Simulation summary

- F-43m SiC(110) on Fm-3m KBr(110): r2SCAN+rVV10 ideal work of separation 0.55 J/m2, minimum distance across the interface d_min 2.46 Å, interface dipole Δ 2.45 eV
- Hf2Si in contact with Si(111), with In segregation: r2SCAN meta-GGA interface energy E_int 1.03 J/m2
- cubic PbSe(111) with an orthorhombic Ni2Ge(101) overlayer: r2SCAN+rVV10 with HSE06 band edges (remark: this method failed a lab check: a barrier's change between two metals on one substrate) Schottky barrier to the valence band 0.25 eV
- InTa on amorphous Al2O3: r2SCAN with HSE06 band edges (remark: a learned potential made the glass; doubtful) Schottky barrier to the valence band 4.197 eV